Simulation summary

Formula & Case & Theory & Remark & Lowest eigenvalue of the elastic dipole tensor in charge state +3, with the Fermi level at the VBM (positive for lattice expansion) [eV] & Intermediate principal component of the defect elastic dipole in charge state +3, Fermi energy at the valence-band maximum, positive for a defect that expands the host [eV] & Maximum principal elastic dipole, charge +3, EF − E_VBM = 0 (positive for expansion) [eV] \\
\hline
4H-SiC & F_i-Si_C associate, ground-state structure at each charge state q & DFT-HSE06 & not checked against measurements & -1.0 & 34.6 & 41.6 \\